With HSE06 ΔSCF on r²SCAN geometries, we obtain for an O atom (neighbours Ga at 1.95 Å (which has 4 O), In at 2.09 Å (4 O), In at 2.26 Å (5 O), In at 2.43 Å (6 O); 2.96 Å from the defect) at an O vacancy holding one H (charge +1; as H on metal; the missing O was bonded to 2 In and 2 Ga; nearest metals Ga at 1.9 Å, In at 2.3 Å, Ga at 2.5 Å, In at 2.8 Å and Ga at 3.6 Å) in a-InGaZnO (In:Ga:Zn = 2:3:1) (remark: not checked against measurements; a learned potential made the glass; without the cell's charged background, about 0.2 eV higher per unit of positive charge) a core-level O 1s binding-energy shift (relative to its element's mean in the defect-free film) of 0.73 eV. Calculations on an O atom (neighbours Ga at 1.86 Å (which has 4 O), Ga at 1.87 Å (5 O), In at 2.17 Å (6 O); 2.9 Å from the defect) at an O vacancy holding one H (charge +1; as H on metal; the missing O was bonded to 1 In, 1 Ga and 1 Zn; nearest metals Zn at 1.8 Å, In at 2.0 Å, Ga at 2.5 Å, Ga at 3.3 Å and In at 3.7 Å) in amorphous InGaZnO4 (cooled at 3 K/ps) with r²SCAN ΔSCF (remark: not checked against measurements; a learned potential made the glass; without the cell's charged background, about 0.2 eV higher per unit of positive charge) yield a core-level O 1s binding-energy shift (relative to its element's mean in the defect-free film) of -0.09 eV. Calculations on an O atom (neighbours Ga at 1.91 Å (which has 4 O), Ga at 1.97 Å (4 O), Ga at 2.09 Å (5 O), Zn at 2.25 Å (4 O); 2.0 Å from the defect) at an O vacancy (charge +2; the missing O was bonded to 2 Ga and 1 Zn; nearest metals Zn at 1.9 Å, Ga at 1.9 Å, Ga at 3.0 Å, Zn at 3.3 Å and Ga at 3.5 Å) in amorphous ternary oxide containing gallium and zinc in a mole ratio of 2 to 1 with r²SCAN ΔSCF (remark: not checked against measurements; a learned potential made the glass; without the cell's charged background, about 0.2 eV higher per unit of positive charge) yield a core-level O 1s binding-energy shift (relative to its element's mean in the defect-free film) of 0.96 eV. Calculations on an O atom (neighbours In at 2.13 Å (which has 5 O), In at 2.16 Å (6 O), In at 2.21 Å (6 O), In at 2.35 Å (5 O)) in a-InGaZnO (In:Ga:Zn = 3:2:1) (defect-free, quenched sample 4) with HSE06 ΔSCF on r²SCAN geometries (remark: not checked against measurements; a learned potential made the glass) yield a core-level O 1s binding-energy shift (relative to its element's mean in the defect-free film) of -0.29 eV. With r²SCAN ΔSCF on r²SCAN+rVV10 geometries, we obtain for an O atom (in C4H12NO3Si; bonded to H and O; donating an H bond to O) of the adsorbed product of the step O-SiH2(NEt2)* + O3 → O-SiH(NEt2)(OOOH)* (earlier: SiH2(NEt2)2 binds at O-H and loses NEt2 as HNEt2) on (101) surface of α-cristobalite SiO2 with a single-silanol density of 4.9 nm⁻² (coverage 0.61 per nm²) (remark: not checked against measurements; the product may have lower forms; less sure, as electrons probably drifted into a level that the hole pulls down) a core-level O 1s binding-energy shift (relative to O bonded to O in gaseous O3) of -1.90 eV and a final-state (screening) part of the O 1s shift (relative to O bonded to O in gaseous O3) of -1.26 eV. Calculations on an O atom (bonded to 3 Si at 1.76 to 1.83 Å; 4.3 Å from the defect's centre; 1.6 Å into the amorphous SiO2 from the interface) at an O vacancy (charge +2; 0.2 Å into the amorphous SiO2 from the interface) in a stack of SiO2 with an underlying Si3N4 layer with r²SCAN ΔSCF on HSE06 geometries (remark: atoms' shifts narrowly missed their lab check; one small model of the interface; the defect has rebonded away from its first site) yield a core-level O 1s binding-energy shift (relative to the same atom without the defect) of 2.70 eV. With r²SCAN ΔSCF on HSE06 geometries, we obtain for an O atom (bonded to 2 Si at 1.69 to 1.74 Å, 1 Hf at 2.58 Å and 1 Zr at 2.61 Å; 3.3 Å from the defect's centre; 0.3 Å into the amorphous SiO2 from the interface) at an O vacancy with added Cl (charge +3; 0.5 Å into the amorphous SiO2 from the interface) in a stack of orthorhombic-phase (100) Hf0.5Zr0.5O2 on top of a-SiO2 (remark: atoms' shifts narrowly missed their lab check; one small model of the interface; the alloy is an ordered stand-in) a core-level O 1s binding-energy shift (relative to the same atom without the defect) of 0.58 eV. With HSE06 ΔSCF, we obtain for an added O atom (bonded to 2 Si at 1.62 to 1.64 Å with an angle of 155°; 0.9 Å into the Si from the interface) at a regular Si-Si bond with added O (charge 0; 1.1 Å into the Si from the interface) in a stack of nitrided SiO2 on (001) silicon (remark: atoms' shifts narrowly missed their lab check; one small model of the interface; includes this model's interface dipole) a core-level O 1s binding-energy shift (relative to the mean line inside the amorphous SiO2 without the defect) of -1.41 eV. With r²SCAN ΔSCF, we obtain for an O atom (neighbours Ga at 1.82 Å (which has 4 O), Zn at 1.91 Å (4 O), Zn at 2.04 Å (4 O)) in amorphous ternary oxide containing gallium and zinc in a mole ratio of 1 to 1 (defect-free, quenched sample 7) (remark: not checked against measurements; a learned potential made the glass) a core-level O 1s binding-energy shift (relative to its element's mean in the defect-free film) of -0.47 eV. With r²SCAN ΔSCF, we obtain for an O atom (of a hydroxyl; neighbours In at 2.13 Å (which has 5 O), In at 2.16 Å (5 O); H at 0.983 Å; 0.98 Å from the defect) at interstitial H (charge -1; as a hydroxyl; nearest metals In at 2.4 Å, In at 2.7 Å, In at 2.7 Å, In at 3.0 Å and Ga at 3.2 Å) in a-InGaZnO (In:Ga:Zn = 3:1:1) (remark: a learned potential made the glass; the structure isn't a minimum in HSE06; it may ionize in a larger cell; metals trap two of the electrons, and in HSE06 such forms are almost never as stable as charge +1; without the cell's charged background, about 0.2 eV higher per unit of positive charge) a core-level O 1s binding-energy shift (relative to its element's mean in the defect-free film) of 1.27 eV. Calculations on an O atom (bonded to 2 Si at 1.65 to 1.72 Å and 1 Hf at 2.40 Å; 3.5 Å from the defect's centre; 1.5 Å into the amorphous SiO2 from the interface) at interstitial H (charge +1; 0.9 Å into the amorphous SiO2 from the interface) in a stack of amorphous HfO2/amorphous SiO2 heterostructure with HSE06 ΔSCF (remark: atoms' shifts narrowly missed their lab check; one small model of the interface; includes this model's interface dipole) yield a core-level O 1s binding-energy shift (relative to the mean line inside the amorphous HfO2 without the defect) of 2.81 eV. With HSE06 ΔSCF on r²SCAN geometries, we obtain for an O atom (neighbours Ga at 1.83 Å (which has 4 O), Ga at 1.89 Å (4 O), Zn at 1.93 Å (4 O)) in amorphous ternary oxide containing gallium and zinc in a mole ratio of 1 to 2 (defect-free, quenched sample 3) (remark: not checked against measurements; a learned potential made the glass) a core-level O 1s binding-energy shift (relative to its element's mean in the defect-free film) of -0.09 eV. With HSE06 ΔSCF on r²SCAN+rVV10 geometries, we obtain for an O atom (in C4H11O3Ti; bonded to C and Ti, and to Ti of the surface) of the adsorbed product of the step O-Ti(OEt)3* + H2O → O-Ti(OH)(OEt)2* + EtOH (earlier: Ti(OEt)4 monomer binds at O-H and loses OEt as EtOH) on hydroxylated (001) face of anatase-phase TiO2 bearing 4.7 terminal OH groups per square nanometer (coverage 0.78 per nm²) (remark: not checked against measurements; the real surface's full reconstruction is left out; the product may have lower forms) a core-level O 1s binding-energy shift (relative to O bonded to C and Ti in gaseous Ti(OEt)4) of 0.51 eV. With PBEsol ΔSCF on HSE06 geometries, we obtain for an O atom (bonded to 3 Al at 1.72 to 1.87 Å; 3.0 Å from the defect's centre; 2.9 Å into the amorphous Al2O3 from the interface at the Ga face (0001) of GaN) at interstitial H (charge -1; 4.2 Å into the amorphous Al2O3 from the interface at the Ga face (0001) of GaN) in a stack of Al2O3 on GaN(0001) (remark: atoms' shifts narrowly missed their lab check; one small model of the interface; the glass has partly ordered) a core-level O 1s binding-energy shift (relative to the mean line inside the amorphous Al2O3 without the defect) of -1.08 eV, an initial-state part of the O 1s shift (relative to the mean line inside the amorphous Al2O3 without the defect) of -1.06 eV and a final-state (screening) part of the O 1s shift (relative to the mean line inside the amorphous Al2O3 without the defect) of -0.02 eV. Calculations on an O atom (bonded to 1 H at 0.97 Å, 1 Zn at 2.12 Å and 2 In at 2.16 to 2.26 Å; bonded to the added H; 2.1 Å into the amorphous InGaZnO4 from the interface) at a Ga vacancy with added 2 H (charge +1; 2.1 Å into the amorphous InGaZnO4 from the interface) in a stack of amorphous SiO2/amorphous InGaZnO4 heterostructure with PBEsol ΔSCF on HSE06 geometries (remark: atoms' shifts narrowly missed their lab check; one small model of the interface; includes a wider rearrangement of the stack; an unsure alignment; atoms move off their sites) yield a core-level O 1s binding-energy shift (relative to the mean line inside the amorphous InGaZnO4 without the defect) of 1.53 eV, an initial-state part of the O 1s shift (relative to the mean line inside the amorphous InGaZnO4 without the defect) of 0.79 eV and a final-state (screening) part of the O 1s shift (relative to the mean line inside the amorphous InGaZnO4 without the defect) of 0.74 eV. With HSE06 ΔSCF, we obtain for an O atom (bonded to 3 Al at 1.79 to 1.90 Å; 3.4 Å from the defect's centre; 3.8 Å into the amorphous Al2O3 from the other interface) at an O vacancy (charge +2; 4.4 Å into the amorphous Al2O3 from the interface) in a stack of amorphous Al2O3/amorphous SiO2 heterostructure (remark: atoms' shifts narrowly missed their lab check; one small model of the interface; includes a wider rearrangement of the stack) a core-level O 1s binding-energy shift (relative to the mean line inside the amorphous Al2O3 without the defect) of 1.18 eV. With r²SCAN ΔSCF on HSE06 geometries, we obtain for an O atom (bonded to 3 Hf at 2.04 to 2.10 Å; 2.5 Å from the defect's centre; 3.3 Å into the amorphous HfO2 from the SiO2/HfO2 interface nearest the channel's upper face) at an O vacancy (charge 0; 1.1 Å into the amorphous HfO2 from the SiO2/HfO2 interface nearest the channel's upper face) in a stack of HfO2/SiO2 on Si(001) (remark: atoms' shifts narrowly missed their lab check; one small model of the interface; a final state kept from drawing electrons into an empty level) a core-level O 1s binding-energy shift (relative to the same atom without the defect) of 0.03 eV. With HSE06 ΔSCF on r²SCAN geometries, we obtain for a hydroxyl's O at an O vacancy holding two H (charge +2) in amorphous In-Zn oxide (In:Zn = 2:1) (remark: a learned potential made the glass; without the cell's charged background, about 0.2 eV higher per unit of positive charge; some sites include a lasting rearrangement of the glass) a core-level O 1s binding-energy shift (relative to its element's mean in the defect-free film, mean over 8 sites) of 1.52 eV, a core-level O 1s binding-energy shift (relative to its element's mean in the defect-free film, lowest of 8 sites) of 1.16 eV and a core-level O 1s binding-energy shift (relative to its element's mean in the defect-free film, highest of 8 sites) of 2.08 eV. Calculations on an O atom (bonded to 2 Al at 1.76 to 1.86 Å and 1 Ga at 1.83 Å; 3.3 Å from the defect's centre; 0.1 Å into the amorphous Al2O3 from the interface) at an O vacancy with added NH (charge 0; 0.6 Å into the amorphous Al2O3 from the interface) in a stack of amorphous Al2O3/amorphous InGa3Zn2O8 heterostructure with r²SCAN ΔSCF on HSE06 geometries (remark: atoms' shifts narrowly missed their lab check; one small model of the interface; includes a wider rearrangement of the stack) yield a core-level O 1s binding-energy shift (relative to the mean line inside the amorphous Al2O3 without the defect) of 0.18 eV. With r²SCAN ΔSCF on HSE06 geometries, we obtain for an O atom (bonded to 3 Hf at 2.08 to 2.21 Å; 2.4 Å from the defect's centre; 1.6 Å into the amorphous HfO2 from the interface) at an O vacancy (charge 0; 1.1 Å into the amorphous HfO2 from the interface) in a stack of amorphous HfO2/amorphous InGa3Zn2O8 heterostructure (remark: atoms' shifts narrowly missed their lab check; one small model of the interface) a core-level O 1s binding-energy shift (relative to the same atom without the defect) of 0.10 eV. Calculations on an O atom (in C4H10AlO; bonded to C and Al, and to Ge of the surface) of the adsorbed product of the step AlMe2(OiPr) → AlMe(OiPr)* + Me* on bare Ge(100), with buckled dimers (p(2×2)) (coverage 0.78 per nm²) with r²SCAN ΔSCF on r²SCAN+rVV10 geometries (remark: not checked against measurements; the product may have lower forms) yield a core-level O 1s binding-energy shift (relative to O bonded to C and Al in gaseous AlMe2(OiPr)) of 0.36 eV, an initial-state part of the O 1s shift (relative to O bonded to C and Al in gaseous AlMe2(OiPr)) of 2.68 eV and a final-state (screening) part of the O 1s shift (relative to O bonded to C and Al in gaseous AlMe2(OiPr)) of -2.32 eV. Calculations on an O atom (neighbours Ga at 1.84 Å (which has 4 O), In at 2.08 Å (5 O), In at 2.14 Å (5 O); 3.66 Å from the defect) at an O vacancy (charge +2; the missing O was bonded to 1 In and 2 Ga; nearest metals Ga at 1.7 Å, Ga at 1.8 Å, In at 2.1 Å, Ga at 2.9 Å and Ga at 3.2 Å) in amorphous In-Ga oxide (In:Ga = 1:1) with HSE06 ΔSCF on r²SCAN geometries (remark: not checked against measurements; a learned potential made the glass; includes a lasting rearrangement of the glass; without the cell's charged background, about 0.2 eV higher per unit of positive charge) yield a core-level O 1s binding-energy shift (relative to its element's mean in the defect-free film) of 0.25 eV. Calculations on Al-site Si neighboring Al-site Mg in α-aluminum oxide (No. 167) (charge 0, atom: O with 1 Si at 1.84 Å, 2 Al at 1.84 to 1.89 Å and 1 Mg at 2.11 Å, 1.8 Å from the defect) with r²SCAN ΔSCF (remark: such values missed their lab check) yield a core-level O 1s binding-energy shift (relative to the perfect crystal) of 0.12 eV, an initial-state part of the O 1s shift (relative to the perfect crystal) of 0.14 eV and a final-state (screening) part of the O 1s shift (relative to the perfect crystal) of -0.02 eV. Calculations on an added O atom (bonded to 1 H at 0.97 Å and 2 Ga at 1.99 to 2.01 Å; 0.6 Å into the amorphous SiO2 from the interface at the Ga face (0001) of GaN) at a Ga dangling bond (backed by three N) with added OH (charge 0; 0.4 Å into the amorphous SiO2 from the interface at the Ga face (0001) of GaN) in a stack of SiO2/GaN structure with polar interfaces with PBEsol ΔSCF on HSE06 geometries (remark: atoms' shifts narrowly missed their lab check; one small model of the interface) yield a core-level O 1s binding-energy shift (relative to the mean line inside the amorphous SiO2 without the defect) of -0.23 eV, an initial-state part of the O 1s shift (relative to the mean line inside the amorphous SiO2 without the defect) of 0.92 eV and a final-state (screening) part of the O 1s shift (relative to the mean line inside the amorphous SiO2 without the defect) of -1.15 eV.